Simulation summary

| compound | space group | system | theory | remark | M_tot per cell [Bohr magnetons] | maximum site-projected spin moment [Bohr magnetons] |
|---|---|---|---|---|---|---|
| ilmenite CdSnO₃ | - | ruthenium at the tin position (RuSn), site fraction 1/8 | MGGAC | - | 2 | 1.639 |
| Ac3O4I | P4/mmm | Te substituting for I, 1 in 4 | DFT (PBEsol) | - | 0.997 | 0.412 |
| ScRhZn4 | F-43m | Ti substituting for Sc, 1 in 4 | DFT (r2SCAN) | - | 1 | 1.011 |
| CsYbCoS₃ | #63 | neutral ytterbium self-interstitial (Ybᵢ), supercell size: 36 atoms | hybrid DFT (HSE06) | doubtful; 4f moments left out | 12 | 2.523 |
| vysotskite (PdS) | - | molybdenum at the palladium position (MoPd) (site 3 of 3), site fraction 1/16 | DFT (PBEsol) | doubtful: the moment doesn't fit the electron count, so bands are partly filled on this k-mesh | 0.820 | 0.418 |
| fergusonite YNbO₄ | #15 | phosphorus at the oxygen position (PO) (3-fold site), site fraction 1/16 | DFT (r2SCAN) | - | 1 | 0.425 |
| KMgCl₃ | #127 | selenium at the chlorine position (SeCl) (4-fold site), site fraction 1/24 | DFT (r2SCAN) | - | 1 | 0.617 |
| wollastonite-type CaGeO₃ | - | bismuth at the germanium position (BiGe) (site 2 of 3), site fraction 1/6 | DFT (PBEsol) | - | 1 | 0.343 |
| β-GaSe | #194 | iridium at the gallium position (IrGa), site fraction 1/16 | HSE06+D3(BJ) | doubtful | 0.500 | 0.235 |
| 24R-SiC | #160 | lithium at the silicon position (LiSi) (site 4 of 8), 12.5% Li doping | TM | doubtful | 0.500 | 0.248 |
| CuInHf2O6 | R3 | neutral Hf vacancy (site 1 of 2), 40-atom cell | r2SCAN+rVV10 | - | 4 | 0.854 |
| Rb₂Ag₂SeTe | #187 | neutral silver-on-tellurium antisite (AgTe), supercell size: 24 atoms | TM | doubtful | 0.321 | 0.029 |
| Cu₂HgSiS₄ | #31 | ruthenium at the copper position (RuCu), site fraction 1/8 | DFT (PBEsol) | - | 2.995 | 1.515 |
| InAl₂As₂Sb | #156 | zinc at the indium position (ZnIn) (next to 1 As and 3 Sb), site fraction 1/8 | DFT (LDA) | doubtful: the moment doesn't fit the electron count, so bands are partly filled on this k-mesh | 0.593 | 0.078 |
| InGeO₃ | #162 | aluminum at the germanium position (AlGe), site fraction 1/6 | mBJ | - | 1 | 0.312 |
| BaLa2RuO6 | R-3 | neutral La vacancy, 40-atom cell | vdW-DF2 | - | 11 | 1.901 |